We ran HSE06 on KNaIn2I4 (P2/m) and found that its mean distance from I to its 6 nearest neighbours is 3.482 Å.
We ran r2SCAN on Na4AuI2Cl (P2/m) and found that its mean distance from I to its 6 nearest neighbours is 3.169 Å.